Q: What does LAK on r2SCAN geometries give for an In atom (bonded to 6 O at 2.13 to 2.22 Å) in amorphous InGaZnO₄ quenched at 3 K/ps (non-defective cell, melt-quench realization 2) (remark: such values missed their lab check, which had only other elements; a learned potential made the glass)?
A: The ¹¹⁵In quadrupolar coupling constant C_Q is -118 MHz.